| compound | symmetry | theory | remark | density [g cm⁻³] |
|---|---|---|---|---|
| AlNb<sub>2</sub>Ti | P4/mmm, tetragonal | r²SCAN | elastically unstable | 6.32 |
| Sr2MgReO6 | I4/m | r²SCAN | - | 6.54 |
| Fe<sub>5</sub>As | Cmmm, orthorhombic | r²SCAN | - | 7.97 |
| TaGaCaO<sub>5</sub> | C2/c, monoclinic | r²SCAN | - | 5.94 |
| CsZnPO4 | Pnma | r²SCAN | - | 4.12 |
| W<sub>3</sub>Sr<sub>5</sub>O<sub>14</sub> | Cc, monoclinic | r²SCAN | - | 6.39 |
| Mn<sub>3</sub>LaBa<sub>4</sub>O<sub>12</sub> | R-3m, rhombohedral | r2SCAN+U | - | 5.95 |
| Cu<sub>3</sub>YP<sub>2</sub> | P-3m1, trigonal | r²SCAN | - | 6.35 |
| Al<sub>3</sub>NiV<sub>12</sub> | Pmmm, orthorhombic | r²SCAN | - | 5.84 |
| Sr2CoSbN | P4/mmm | r²SCAN | - | 5.31 |
| Cs<sub>8</sub>As<sub>2</sub>Te | Immm, orthorhombic | r2SCAN+rVV10 | - | 4.49 |
| ZrIn<sub>2</sub>F<sub>6</sub> | C2/m, monoclinic | r2SCAN+rVV10 | - | 4.41 |
| C<sub>6</sub>H<sub>4</sub>Cl<sub>3</sub>CsN<sub>2</sub>O<sub>3</sub> | P2<sub>1</sub>/m, monoclinic | r2SCAN+rVV10 | - | 2.47 |
| PtBa<sub>3</sub> | Cmmm, orthorhombic | r2SCAN+rVV10 | elastically unstable | 5.03 |
| YWGe3 | P63/mmc | r²SCAN | - | 8.62 |
| C<sub>14</sub>H<sub>10</sub>CdO<sub>6</sub> | P2/c, monoclinic | r2SCAN+rVV10 | - | 2.08 |